DFT results

formula	system	functional	remark	log10 of the upper limit to the high-pressure-limit rate constant (s⁻¹) at 200 °C	log10 of the upper limit to the high-pressure-limit rate constant (s⁻¹) at 300 °C	log10 of the upper limit to the high-pressure-limit rate constant (s⁻¹) at 400 °C
the gas-phase reaction Te(NEtMe)2 → Te(NEtMe) + NEtMe	-	a collision-limit estimate on PBE0-D3(BJ)	not checked against measurements	2.9	6.0	8.2
gas-phase reaction CuCl2 → CuCl + Cl	-	a collision-limit estimate on ωB97M-V//PBE0-D3(BJ)	not checked against measurements	-11.0	-6.3	-2.9
the gas-phase reaction Ru(allyl)2(cod) → Ru(allyl)(cod) + allyl	cod: 1,5-cyclooctadiene	a collision-limit estimate on PBE0-D3(BJ)	not checked against measurements	-3.5	0.9	3.9
the gas-phase reaction Hf(NMe2)3(NEtMe) → Hf(NMe2)3 + NEtMe	-	a collision-limit estimate on ωB97M-V//PBE0-D3(BJ)	not checked against measurements	-23.8	-16.2	-10.8
gas-phase reaction MgPh2 → MgPh + Ph	-	a collision-limit estimate on PBE0-D3(BJ)	not checked against measurements	-12.5	-7.0	-3.1
gas-phase reaction MnCp(CO)2(PH3) → MnCp(CO)(PH3) + CO	-	a collision-limit estimate on CCSD(T)//PBE0-D3(BJ)	not checked against measurements	-4.7	-0.6	2.3
gas-phase reaction AlMe2Cl → AlMeCl + Me	-	a collision-limit estimate on PBE0-D3(BJ)	not checked against measurements	-18.7	-12.3	-7.8
gas-phase reaction LaCp2(CF3) → LaCp2 + CF3	-	a collision-limit estimate on ωB97M(2)//PBE0-D3(BJ)	not checked against measurements	-19.8	-13.2	-8.6
gas-phase reaction V(CF3)Cl3 → VCl3 + CF3	-	a collision-limit estimate on PBE0-D3(BJ)	not checked against measurements	3.6	6.3	8.2
gas-phase reaction SnH2Et2 → SnH2Et + Et	-	a collision-limit estimate on ωB97M(2)//PBE0-D3(BJ)	not checked against measurements	-10.4	-5.1	-1.4
gas-phase reaction Rh(acac)(C2H4)2 → Rh(C2H4)2 + acac	acac: acetylacetonato	a collision-limit estimate on ωB97M-V//PBE0-D3(BJ)	not checked against measurements; unsure, as CCSD(T) disagrees	-17.3	-10.5	-5.8
gas-phase reaction [LaMe3]2 → 2 LaMe3	-	a collision-limit estimate on PBE0-D3(BJ)	not checked against measurements	-5.2	-1.0	1.9
the gas-phase reaction Ga(MeCp) → Ga + MeCp	-	a collision-limit estimate on ωB97M(2)//PBE0-D3(BJ)	not checked against measurements	-21.9	-15.1	-10.4
gas-phase reaction LaCp3(NHMe2) → LaCp3 + HNMe2	-	a collision-limit estimate on ωB97M-V//PBE0-D3(BJ)	not checked against measurements	8.9	10.5	11.6
gas-phase reaction Hf(NMe2)3(OH) → Hf(NMe2)3 + OH	-	a collision-limit estimate on ωB97M-V//PBE0-D3(BJ)	not checked against measurements	-44.7	-34.0	-26.4
gas-phase reaction Hf(OMe)4 → Hf(OMe)3 + OMe	-	a collision-limit estimate on PBE0-D3(BJ)	not checked against measurements	-29.9	-20.9	-14.6
gas-phase reaction CuI → Cu + I	-	a collision-limit estimate on ωB97M-V//PBE0-D3(BJ)	not checked against measurements	-15.2	-10.0	-6.4
gas-phase reaction VCl3Br → VCl3 + Br	-	a collision-limit estimate on ωB97M-V//PBE0-D3(BJ)	not checked against measurements; unsure, as CCSD(T) disagrees	-5.6	-1.7	1.0
the gas-phase reaction SiH3(iPr) → SiH3 + iPr	-	a collision-limit estimate on PBE0-D3(BJ)	not checked against measurements	-16.2	-10.1	-5.8
the gas-phase reaction HfCl3(OiPr) → HfCl2(OiPr) + Cl	-	a collision-limit estimate on ωB97M(2)//PBE0-D3(BJ)	not checked against measurements	-39.4	-29.6	-22.7
gas-phase reaction SiMe3Br → SiMe3 + Br	-	a collision-limit estimate on CCSD(T)//PBE0-D3(BJ)	not checked against measurements	-29.3	-21.3	-15.6
gas-phase reaction BCl2(NHMe) → BCl2 + NHMe	-	a collision-limit estimate on ωB97M-V//PBE0-D3(BJ)	not checked against measurements	-41.7	-31.0	-23.6
gas-phase reaction Se(NHMe)2 → Se(NHMe) + NHMe	-	a collision-limit estimate on r2SCAN-D4//PBE0-D3(BJ)	not checked against measurements	-0.9	2.6	5.1
gas-phase reaction SiH3(NEt2) → SiH2(NEt2) + H	-	a collision-limit estimate on ωB97M-V//PBE0-D3(BJ)	not checked against measurements	-24.5	-17.3	-12.2